DFT results

crystal	space group	method	result
Chevrel-phase Mo6TlS8	-	r2SCAN	interband ε2 (0.5 eV) 23; interband ε2 (0.75 eV) 10; interband ε2 (1 eV) 6.3; interband ε2 (1.25 eV) 3.0; interband ε2 (1.5 eV) 1.9; interband ε2 (2 eV) 9.3
Al18Ti2Mg3	Fd-3m	r2SCAN	interband ε2 (3 eV) 20; interband ε2 (5 eV) 5.6